Simulation summary

We ran DFT (r2SCAN) on LaAuInGa2 (Imm2, No. 44) and found that its magnitude of the Au quadrupole coupling constant is 66.0 MHz and its highest-frequency Au NQR line is 34.1 MHz.